Compound, System, Theory, Remark, Bond dissociation energy D_0 [eV]
gas-phase dissociation Ti(MeCp)Br3 → TiBr3 + MeCp, -, B2GP-PLYP-D3(BJ)//ωB97X-D3(BJ), not checked against measurements, 3.71
the gas-phase dissociation GaEt2 → GaEt + C2H5, -, B2GP-PLYP-D3(BJ)//ωB97X-D3(BJ), not checked against measurements, 1.23
the gas-phase dissociation SnF3(OH) → SnF3 + OH, -, B2GP-PLYP-D3(BJ)//ωB97X-D3(BJ), not checked against measurements, 3.62
gas-phase dissociation PhOMe → C7H7O (SMILES [CH2]Oc1ccccc1) + H, parent molecule: anisole, CCSD(T)//ωB97X-D3(BJ), not checked against measurements, 4.15
IrF2(OH) → IrF2 + OH (gas phase), -, ωB97M-V//ωB97X-D3(BJ), not checked against measurements, 2.44
removal of one fluorine atom from an isolated CFBr2 molecule to leave CBr2, -, CCSD(T)//ωB97X-D3(BJ), not checked against measurements, 4.12
gas-phase dissociation HfCl3(OEt) → HfCl3 + OEt, -, PBE0-D3(BJ)//ωB97X-D3(BJ), not checked against measurements; a structure keeps a stray imaginary mode, 5.18
the gas-phase dissociation BFBr → BF + Br, -, r2SCAN-D4//ωB97X-D3(BJ), not checked against measurements, 2.57
removal of one oxygen atom from an isolated RhO2 molecule to leave RhO, -, PBE0-D3(BJ)//ωB97X-D3(BJ), not checked against measurements, 3.92
removal of one iodine atom from an isolated CoI(CO)2 molecule to leave Co(CO)2, -, CCSD(T)//ωB97X-D3(BJ), not checked against measurements, 2.50
the gas-phase dissociation Ir(acac)3 → Ir(acac)2 + acac, acac: acetylacetonato, B2GP-PLYP-D3(BJ)//ωB97X-D3(BJ), not checked against measurements, 3.47
the gas-phase dissociation c-C4H7F → C4H7 (SMILES [CH]1CCC1) + F, parent molecule: fluorocyclobutane, ωB97M-V//ωB97X-D3(BJ), not checked against measurements, 4.99
Ni(NH2)2 → Ni(NH2) + NH2 (gas phase), -, CCSD(T)//ωB97X-D3(BJ), not checked against measurements; spin-contaminated, 3.37
removal of one hydrogen atom from an isolated AlH3 molecule to leave AlH2, -, CCSD(T)//ωB97X-D3(BJ), not checked against measurements, 3.60
Cu(OAc)2 → Cu(OAc) + OAc (gas phase), -, PBE0-D3(BJ)//ωB97X-D3(BJ), not checked against measurements, 3.60
RuO(OH)2 → RuO(OH) + OH (gas phase), -, B2GP-PLYP-D3(BJ)//ωB97X-D3(BJ), not checked against measurements; a ground state's spin is unsure, 3.37
BCl(NH2)2 → BCl(NH2) + NH2 (gas phase), -, CCSD(T)//ωB97X-D3(BJ), not checked against measurements, 5.47
gas-phase dissociation BMe2(PH3) → BMe2 + PH3, -, r2SCAN-D4//ωB97X-D3(BJ), not checked against measurements, 1.01
gas-phase dissociation SnH2(NMe3) → SnH(NMe3) + H, -, r2SCAN-D4//ωB97X-D3(BJ), not checked against measurements, 2.69
gas-phase dissociation SiMe3(OMe) → SiMe3 + OCH3, -, PBE0-D3(BJ)//ωB97X-D3(BJ), not checked against measurements, 4.73
Co(CO)2(NO) → Co(CO)2 + NO (gas phase), -, ωB97M-V//ωB97X-D3(BJ), not checked against measurements; the double hybrid and the other functionals disagree; spin-contaminated, 1.51
gas-phase dissociation SiH3(NHtBu) → SiH3 + NHtBu, -, r2SCAN-D4//ωB97X-D3(BJ), not checked against measurements, 3.77
gas-phase dissociation SiEtF2 → SiF2 + C2H5, -, r2SCAN-D4//ωB97X-D3(BJ), not checked against measurements, 1.74
the gas-phase dissociation PCl2(OEt) → PCl2 + OEt, -, B2GP-PLYP-D3(BJ)//ωB97X-D3(BJ), not checked against measurements; a structure keeps a stray imaginary mode, 3.74